First-principles data

crystal, symmetry, system, functional, remark, electron effective mass [m_e], measured
Al2SnS, I-42d, -, WC, -, 0.30, -
C14H4S12, P-1, -, rVV10, doubtful, 2.46, -
α-PbO2-type tin(IV) oxide, -, -3% biaxial strain in the (100) plane, SOGGA, -, 0.18, unstrained SnO2 (P42/mnm): electron mass = 0.3 m_e (density-of-states)
KHBr2, R-3m, -, DFT-r2SCAN, -, 0.44, -
LiF2H, R-3m, -, DFT-r2SCAN, -, 0.76, -
In4SiS4, Cc, -1% uniaxial strain along [010], DFT-PBEsol, doubtful, 0.29, -
Cs2Rb2Ag2PAs, Pm, -, DFT-PBEsol, doubtful, 0.41, -
BaSrSTe, R3m, -, DFT-r2SCAN, -, 0.41, -
AgNaTa2O6, Amm2, -, r2SCAN+rVV10, -, 0.42, -
Cu4CdHgI8, Amm2, -, SCAN+rVV10, -, 0.28, -
tantalum(V) oxide (Ta2O5), C2/m, -, DFT-r2SCAN, doubtful: it relaxed to a cell whose proportions differ from the given one's by over 8%, 0.76, -
CN, Pnnm, at 4 GPa, DFT-r2SCAN, "doubtful: the k-points may have missed a band edge, or a crossing of bands", 0.92, -
silver aluminum disulfide (AgAlS2), P3m1, +1.5% shear strain between [1-100] and [0001], DFT-HSE06, -, 0.22, -
CsHgN3O6, R3, -, DFT-PBEsol, -, 0.37, -
ε-indium sulphide, -, +5.4% shear strain between [11-20] and [1-100], DFT-r2SCAN, -, 0.11, -
cinnabar-type mercury oxide, -, "+1.5% biaxial strain in the (10-10) plane, other dimensions held", rev-vdW-DF2, doubtful: the differences between the cells may be largely numerical noise or rounding, 1.85, -
SnC2N2Se2, P-1, at 2 GPa, rev-vdW-DF2, doubtful, 1.01, -
LaMoSbO6, P312, -, vdW-DF-cx, -, 1.31, -
strontium zincate (SrZnO2), R-3m, -2% biaxial strain in the (10-10) plane, DFT-PBEsol, -, 0.52, -
C4H4GaI3N2, P-1, -, r2SCAN+rVV10, -, 4.86, -
Sc3InAl2N6, Amm2, -, r2SCAN-L, doubtful, 0.38, -
C5H8NO3PS, P21/c, at 3 GPa, HSE06+D3(BJ), doubtful, 5.66, -
C2H6Cd, P21/c, -, rVV10, -, 0.76, -
stannic sulfide (SnS2), -, "2D form, -2.4% biaxial strain in its plane", DFT-PBEsol, -, 0.36, -
rhombohedral Ba2BiTaO6, -, -, WC, -, 0.49, -
CsCuZnSe2, Cmme, -, DFT-HSE06, -, 0.26, -
C9H8BrNO2, P-1, -, HSE06+D3, doubtful, 2.85, -
C8H6O4S2W, P-1, at 2 GPa, r2SCAN+D3(BJ), doubtful: the cell isn't fully relaxed, 3.16, -
Al7P6Sb, Cm, +1.5% uniaxial strain along [010], DFT-r2SCAN, -, 0.34, -
C10H6N4O4, Fmmm, -, r2SCAN+D3(BJ), doubtful, 1.49, -
NaAg2ScCl6, R3, -, DFT-PBEsol, doubtful, 2.55, -
fergusonite lanthanum orthoniobate, -, +1.5% shear strain between [100] and [010], DFT-HSE06, -, 1.13, -